First-principles data

[DFT (PBEsol)] Ga2InPAs2 (#156), (0001) plane strained biaxially by +3% (remark: doubtful: the gap is so narrow that the bands may be crossed or inverted): calculated band gap = 0.09 eV
[DFT (PBEsol)] Mg2ZrCrN4 (P2/m): DOS within ~0.2 eV of EF = 0.314 states/eV per atom, near-EF spin polarization = 99.64 %, largest atomic spin magnetic moment = 1.959 Bohr magnetons
[SCAN+rVV10] Ru3Ag2Co7 (#156): DOS within ~0.4 eV of EF = 0.842 states/eV per atom, near-EF spin polarization = -34.30 %, largest atomic spin magnetic moment = 1.933 Bohr magnetons
[DFT (LDA)] Ge2TiTe4 (#12): V/N = 26.3 Å3/atom
[DFT (LDA)] Cs2InI5 (#123): E_form = -1.41 eV per atom
[MACE-MPA-0 (machine-learned potential)] Ba3Bi2S7 (#139) (remark: without LO-TO splitting): top zone-centre optical mode = 332 cm-1
[DFT (r2SCAN)] TaCr8 (#139), applied [100]–[001] shear of +2.25%: DOS within ~0.2 eV of EF = 0.557 states/eV per atom, energy relative to the unstrained structure = 1.673 meV/atom, shear stress σs = 1.965 GPa
[DFT (PBEsol)] PbCd3S4 (Pm), +1.5% biaxial strain in the (001) plane: CBM effective mass = 0.28 mₑ